DFT results

## near-interface O vacancy in GeO₂/Ge(111), d = 3.6 Å from interface 1 into a-GeO₂, local coordination 2 × Ge
HISS results
remark: one site in one model; shallow levels aren't counted
stable charge across the gap of Ge: 0.00 e

## Ge dangling bond (Ge_3≡Ge•) with added Cl near the HfO₂/Ge(001) interface, top interface HfO₂/Ge(001), no. 1, 0.4 Å on the Ge side
HSE06 results
remark: one site in one model; shallow levels aren't counted; a lower structure may be missing
stable charge across the gap of Ge: 0.00 e